Task: estimate the r²SCAN result for La2Sc3Ge4 (space group P2_1/c, #14).
Answer: mean La Bader volume 23.2 Å3, mean Sc Bader volume 12.6 Å3 and mean Ge Bader volume 30.6 Å3

Task: estimate the r²SCAN result for rhenium tetraphosphide (space group Pbca, #61).
Answer: mean Re Bader volume 15.9 Å3 and mean P Bader volume 15.7 Å3

Task: estimate the r²SCAN result for La2Ir4AuGe3 (space group P-4m2).
Answer: mean La Bader volume 20.2 Å3, mean Ir Bader volume 21.8 Å3, mean Au Bader volume 19.7 Å3 and mean Ge Bader volume 14.8 Å3

Task: estimate the r2SCAN+rVV10 result for C12H11NO2S2 (space group P-1, #2).
Answer: mean C Bader volume 9.5 Å3, mean H Bader volume 6.3 Å3, mean O Bader volume 14.3 Å3, mean N Bader volume 15.7 Å3 and mean S Bader volume 23.0 Å3